DFT results

4H-SiC (space group P63mc), complex formed by a germanium atom occupying a silicon lattice site and an oxygen atom occupying a carbon lattice site (Ge_Si–O_C), 4H polytype, charge +1, spin 1/2, on the hexagonal site of C and the quasi-cubic site of Si, about Cs symmetry, nucleus: Si with 4 C at 1.86 to 1.89 Å, 2.96 Å from the atom with the most spin | DFT-HSE06 (remark: the isotropic part lacks core polarization) | isotropic ²⁹Si hyperfine coupling a -17.5 MHz | axial ²⁹Si hyperfine coupling b (A∥ = a + 2b) -1.75 MHz